DFT results

compound; symmetry; case; functional; remark; energy difference E − E_FM (reference initialized as FM) [meV per V atom]
ZrV2MgO6; R3, No. 146; no spin; DFT-r2SCAN; -; 844.7
PtSn2VS8; P-3m1, No. 164; no spin; vdW-DF; doubtful: it includes the strain energy of another functional's geometry; 254.1
VHgS2; Pmc2_1, No. 26; spins alternating (100) planes; DFT (LDA); doubtful: it includes the strain energy of another functional's geometry; -2.70
Cs2KVBr6; Fm-3m; spins alternating (111) planes; DFT-r2SCAN; doubtful; 10.54
RbCaVI2Cl4; C2; spins alternating (001) planes; DFT-r2SCAN; doubtful: it includes the strain energy of another functional's geometry; -0.69
VSnF5; Immm, No. 71; no spin; LDA+U; doubtful: it includes the strain energy of another functional's geometry; 1618
V3Se4Te2; P3m1, No. 156; no spin; DFT (LDA); doubtful: it includes the strain energy of another functional's geometry; -7.35
VSnPtSe6; Cm; no spin; mBEEF; doubtful: it includes the strain energy of another functional's geometry; 599.0
VSe5; Cmcm, No. 63; no spin; r2SCAN+D3(BJ); -; 389.3
VCa2O4; I-42d, No. 122; no spin; LDA+U; doubtful: it includes the strain energy of another functional's geometry; 771.6
VMgN2; R-3m, No. 166; spins alternating (10-11) planes; HISS; doubtful: it includes the strain energy of another functional's geometry; 69.27
V2WTaS8; Pmm2, No. 25; spins alternating (010) planes; BEEF-vdW; doubtful: it includes the strain energy of another functional's geometry; -0.81